Fe₂AgS₃ (iron silver sulfide) (Cmce), Bi_S center (4-fold site), 1 in 12 | HSE06 | net spin moment of the cell: 31.25 μB | largest spin moment on one atom: 3.679 μB
hafnon (HfSiO₄), Mn_Hf center, 1 in 6 | r2SCAN | net spin moment of the cell: 3 μB | largest spin moment on one atom: 3.548 μB
CaGa4O7 (C2/c), P substituting for O (site 1 of 4), 1 in 14 | AM05 (remark: doubtful: the k-mesh, or the interpolation on it, may be too coarse) | net spin moment of the cell: 0.499 μB | largest spin moment on one atom: 0.149 μB
CuAlSnSe4 (I-4), Br substituting for Se, 1 in 20 | r2SCAN+D3(BJ)-ATM | net spin moment of the cell: 1 μB | largest spin moment on one atom: 0.185 μB